formula  system  method  remark  E_B(C 1s) (adsorbate-free surface E_vac = 0, calibrated to one experimental line) [eV]
amorphous HfO2 with a surface fluorine density of 6.7 nm⁻²  C atom (bonded to 3 H and Ga; C-Ga 1.94 Å) of intact adsorbed GaMe3, areal coverage of 0.84 per square nanometer  HSE06 ΔSCF on r²SCAN+rVV10 geometries  its lab check passed, but had no case like this; one small patch, and a learned potential made the glass; the surface is metastable, as it has a lower form  288.78
hydroxylated (111) surface of bixbyite-type Y2O3 with a bridging OH coverage of 3.1 nm⁻²  C atom (in C2H3O2; bonded to 2 O and C) of reacted acetic acid (split into C2H3O2 (on Y) and H (on O)), areal coverage of 0.52 per square nanometer  HSE06 ΔSCF on r²SCAN+rVV10 geometries  its lab check passed, but had no case like this; other products may be lower; less sure, as electrons probably drifted into a level that the hole pulls down  293.07